{"formula": "MnSiN₂", "sg": "Pna2₁", "xc": "HSE06, on the structure from r²SCAN, of the electrons alone, at long wavelengths", "birefringence Δn": 0.023, "real part of the refractive index": 2.261}
{"formula": "CdSe", "sg": "Fm-3m", "xc": "r²SCANh, of the electrons alone, at long wavelengths", "birefringence Δn": 0.000, "real part of the refractive index": 3.002, "experimental value": "CdSe (P63mc): size of the birefringence = 0.0195 (single crystal, at 2600 nm), refractive index = 2.65 (at 589 nm)"}
{"formula": "AlBO₃", "sg": "C2/c", "xc": "r²SCAN, of the electrons alone, at long wavelengths", "birefringence Δn": 0.063, "real part of the refractive index": 1.596}
{"formula": "WSeS", "sg": "P31m", "xc": "r²SCAN, of the electrons alone, at long wavelengths", "birefringence Δn": 1.285, "real part of the refractive index": 3.724}
{"formula": "AlN", "sg": "P3m1", "xc": "r²SCAN, of the electrons alone, at long wavelengths", "birefringence Δn": 0.020, "real part of the refractive index": 2.057, "experimental value": "AlN (P63mc): refractive index = 2.15 (at 413.3 nm)"}
{"formula": "CaMg₅Ta₂O₂N₆", "sg": "Pc", "xc": "r²SCAN, of the electrons alone, at long wavelengths", "birefringence Δn": 0.200, "real part of the refractive index": 2.597}
{"formula": "CaAlO(BO₃)", "sg": "Pccn", "xc": "r²SCAN, of the electrons alone, at long wavelengths", "birefringence Δn": 0.048, "real part of the refractive index": 1.598}
{"formula": "AlRe₃O₁₂", "sg": "R3m", "xc": "r²SCANh, of the electrons alone, at long wavelengths", "birefringence Δn": 0.043, "real part of the refractive index": 1.601}
{"formula": "NaCuSiS₃", "sg": "Cc", "xc": "r²SCAN, of the electrons alone, at long wavelengths", "birefringence Δn": 0.079, "real part of the refractive index": 2.345}
{"formula": "GeSi2O6", "sg": "C2", "xc": "r²SCAN, of the electrons alone, at long wavelengths", "birefringence Δn": 0.010, "real part of the refractive index": 1.600}
{"formula": "Pb₃GeS₄", "sg": "Pm", "xc": "r²SCAN, of the electrons alone, at long wavelengths", "birefringence Δn": 0.336, "real part of the refractive index": 3.266}
{"formula": "BiAsO4", "sg": "P21/m", "xc": "r²SCAN, of the electrons alone, at long wavelengths", "birefringence Δn": 0.171, "real part of the refractive index": 2.043, "experimental value": "BiAsO4 (tetrarooseveltite, scheelite type, I41/a): refractive index = 2.2 (at 589 nm, mean index)"}